DFT results

According to r2SCAN + T-matrix and Boltzmann transport, an iron atom occupying a zinc lattice site (Fe_Zn) in ZnInGaO₄ (R3m) (ordered configuration, +1 charge state, 5 unpaired spins, carrier scattering excluded, defect density 1e20 cm⁻³) (remark: this method missed its lab check on dopants that give free carriers; leaves out scattering by the defect's spin or reorientation; the real, disordered material conducts heat much less well) has a mean phonon-defect scattering rate from the mass change alone (1.5 THz) of 0.012 ns⁻¹.
At the r2SCAN + T-matrix and Boltzmann transport level, a substitutional barium atom (Ba_Si) in diamond cubic Si (Fd3̄m) (1E20 defects/cm3, defect charge +1 e, 1 unpaired e⁻, Ba relaxed away from the ideal site, free-carrier scattering not included) (remark: this method missed its lab check on dopants that give free carriers; leaves out scattering by the defect's spin or reorientation; rough, as an atom is too loosely held to be harmonic) shows a mean phonon-defect scattering rate from the mass change alone (1 THz) of 0.49 ns⁻¹, a mean phonon-defect scattering rate from the mass change alone (1.5 THz) of 3.6 ns⁻¹, a mean phonon-defect scattering rate from the mass change alone (2 THz) of 23 ns⁻¹, a mean phonon-defect scattering rate from the mass change alone (3 THz) of 320 ns⁻¹, a mean phonon-defect scattering rate from the mass change alone (4 THz) of 86 ns⁻¹ and a mean phonon-defect scattering rate from the mass change alone (6 THz) of 65 ns⁻¹.
According to PBEsol (partly with r2SCAN force constants) + T-matrix and Boltzmann transport, a manganese atom occupying a tin lattice site (Mn_Sn) in rutile SnO₂ (neutral defect with 3 unpaired electrons, concentration 1 × 10²⁰ cm⁻³) (remark: the same calculation in r2SCAN missed its lab check; leaves out scattering by the defect's spin or reorientation) has a mean phonon-defect scattering rate from the mass change alone (1.5 THz) of 0.26 ns⁻¹, a mean phonon-defect scattering rate from the mass change alone (2 THz) of 0.91 ns⁻¹, a mean phonon-defect scattering rate from the mass change alone (3 THz) of 7.0 ns⁻¹, a mean phonon-defect scattering rate from the mass change alone (4 THz) of 28 ns⁻¹, a mean phonon-defect scattering rate from the mass change alone (6 THz) of 31 ns⁻¹ and a mean phonon-defect scattering rate from the mass change alone (8 THz) of 56 ns⁻¹.
At the PBEsol (partly with r2SCAN force constants) + T-matrix and Boltzmann transport level, a magnesium atom occupying a zinc lattice site (Mg_Zn) in sphalerite ZnTe (neutral defects at 1e20 cm⁻³) (remark: the same calculation in r2SCAN missed its lab check; the change in the bonds probably reaches beyond the atoms calculated) shows a mean phonon-defect scattering rate from the mass change alone (0.5 THz) of 0.010 ns⁻¹, a mean phonon-defect scattering rate from the mass change alone (1 THz) of 0.26 ns⁻¹, a mean phonon-defect scattering rate from the mass change alone (1.5 THz) of 3.7 ns⁻¹ and a mean phonon-defect scattering rate from the mass change alone (2 THz) of 10 ns⁻¹.
At the HSE06 (partly with r2SCAN force constants) + T-matrix and Boltzmann transport level, a phosphorus atom occupying a nitrogen lattice site (P_N) in β-Si₃N₄ (6h site of nitrogen, -2 charge state, off-site relaxed P, no scattering by free carriers, 1·10²⁰ defects per cm³) (remark: the same calculation in r2SCAN missed its lab check on dopants that give free carriers; this method makes the pure crystal's conductivity far too high) shows a mean phonon-defect scattering rate from the mass change alone (2 THz) of 0.051 ns⁻¹, a mean phonon-defect scattering rate from the mass change alone (3 THz) of 0.46 ns⁻¹, a mean phonon-defect scattering rate from the mass change alone (4 THz) of 1.2 ns⁻¹, a mean phonon-defect scattering rate from the mass change alone (6 THz) of 25 ns⁻¹, a mean phonon-defect scattering rate from the mass change alone (8 THz) of 36 ns⁻¹ and a mean phonon-defect scattering rate from the mass change alone (12 THz) of 29 ns⁻¹.
At the r2SCAN + T-matrix and Boltzmann transport level, a niobium atom occupying a gallium lattice site (Nb_Ga) in wurtzite GaN (P6₃mc) (q = +1, 1 unpaired spin, defect density 1e20 cm⁻³, without phonon-carrier scattering) (remark: this method missed its lab check on dopants that give free carriers; leaves out scattering by the defect's spin or reorientation) shows a mean phonon-defect scattering rate from the mass change alone (1 THz) of 0.0052 ns⁻¹, a mean phonon-defect scattering rate from the mass change alone (1.5 THz) of 0.028 ns⁻¹, a mean phonon-defect scattering rate from the mass change alone (2 THz) of 0.10 ns⁻¹, a mean phonon-defect scattering rate from the mass change alone (3 THz) of 0.76 ns⁻¹, a mean phonon-defect scattering rate from the mass change alone (4 THz) of 5.9 ns⁻¹ and a mean phonon-defect scattering rate from the mass change alone (6 THz) of 9.2 ns⁻¹.
At the HSE06 (partly with r2SCAN force constants) + T-matrix and Boltzmann transport level, a lead atom occupying a zinc lattice site (Pb_Zn) in B4 ZnO (neutral defects at 1e20 cm⁻³) (remark: the same calculation in r2SCAN missed its lab check; the longest shear waves are probably too slow) shows a mean phonon-defect scattering rate from the mass change alone (0.5 THz) of 0.055 ns⁻¹ and a mean phonon-defect scattering rate from the mass change alone (1 THz) of 1.1 ns⁻¹.